Calculated properties

Q: What does PBEsol give for As2Cu2EuSr (P-3m1, no. 164)?
A: The net magnetization is 1.17 μ_B/atom.

Q: What does PBEsol give for Ga2GeTe4 (C2/m)?
A: The formation energy per atom is -0.13 eV atom⁻¹.

Q: What does MACE-MPA-0+D3(BJ) (machine-learned potential) give for CInOY (P6_3mc, no. 186)?
A: The formation energy per atom is -1.21 eV atom⁻¹.

Task: estimate the HISS result for Al2In2NP3 (Pmm2, no. 25) (+1.5% uniaxial strain along [010]).
Answer: calculated minimum vertical band gap 1.255 eV, energy difference ΔE with respect to the unstrained lattice 2.018 meV per atom and uniaxial normal stress (compression negative) 2.186 GPa